At the r²SCAN+D3(BJ) level, a (11-20)-oriented rhombohedral trihafnium tetranitride surface [R-3m] (6.8 Å film) shows an electron affinity of 2.25 eV.

According to HSE06@PBE, the (11-20) surface of MgS2 [R-3m] (7.9 Å film) has an electron affinity of 3.63 eV.

At the r²SCAN level, a (001)-oriented monoclinic NbBa2Li3N4 surface [C2/c] (9.6 Å film) shows an electron affinity of 1.08 eV.

According to HSE03, the (100) surface of Cd2OSe [Pnma] (9.0 Å film) has an electron affinity of 4.45 eV.

According to sX-LDA, a (110)-oriented monoclinic Rb2Te5 surface [C2/m] (20.2 Å film) has an electron affinity of 2.98 eV.

At the HSE06 level, a (001)-oriented monoclinic CsI4 surface [P21/c] (10.2 Å film) shows an electron affinity of 3.39 eV.

At the HSE06+D3 level, a 2D slab of lizardite (Mg3H4Si2O9) [P31m] (1 layer) (remark: doubtful) shows an electron affinity of 0.62 eV.

At the HSE06 level, P substituting for S (next to 1 Hf and 2 Sn) in a sheet of HfSnS4 (6.25% P) (remark: doubtful) shows an electron affinity of 5.62 eV.

At the r²SCAN level, a (010)-oriented monoclinic Ga4Se3Te3 surface [Cm] (8.1 Å film) shows an electron affinity of 3.88 eV.

At the PBEsol level, a (100)-oriented ST12 germanium surface (14.8 Å film, hydrogen-capped) shows an electron affinity of 3.99 eV.

According to HSE12, a sheet of CuGeO3 has an electron affinity of 4.12 eV.

According to r²SCAN, a 2D slab of Al6TeSe5 has an electron affinity of 3.14 eV.

At the LDA level, a (110)-oriented cubic K2RbP surface [Fm-3m] (14.0 Å film) shows an electron affinity of 2.56 eV.

According to HISS, a (110)-oriented tetragonal Sn3CdTe4 surface [P4/mmm] (9.3 Å film) (remark: doubtful) has an electron affinity of 3.87 eV.

At the rMS-RPBEl level, the (110) surface of MgGeN2 [I-42d] (6.6 Å film) shows an electron affinity of 3.07 eV.

According to HSEsol, a 2D slab of monoclinic Mo2ZrSe4Te2 [Cm] (1 layer) (remark: doubtful) has an electron affinity of 4.94 eV.